Simulation summary

Zr5Al3C (P63/mcm, no. 193), (10-12) surface | r²SCAN | surface energy per unit area 1.89 J/m^2
Co2Pt3 (I4/mmm, no. 139) | r²SCAN | shear modulus G 99 GPa | Young's modulus E 260 GPa
ZnScGaS4 (I-4, no. 82) | r²SCAN | mean linear thermal expansion coefficient at 300 K within the full quasi-harmonic approximation (r2SCAN) 5.4 ×10⁻⁶ K⁻¹ | absolute ratio of negative- to positive-Grüneisen mode contributions to thermal expansion at 300 K, calculated with r²SCAN 26 %
Hg2Zn5Se5 (Pm), (001) surface | r²SCAN+rVV10 | surface energy per unit area 0.31 J/m^2
Sc2GeS5 (P-1, no. 2), (101) surface | r²SCAN | surface energy per unit area 0.56 J/m^2
TaVTc2 (Fm-3m, no. 225) | r²SCAN, from the optical spectrum | plasma frequency of the Drude term 4.28 eV
MgSnP2 (I-42d, no. 122) | r²SCAN | shear modulus G 29 GPa | Young's modulus E 76 GPa
TaCoSi (F-43m), temperature: 600, bands: hse06, carriers: holes, doping: 19 | strained cells' levels (r²SCAN, without spin-orbit coupling) | valence-band deformation potential 2.1 eV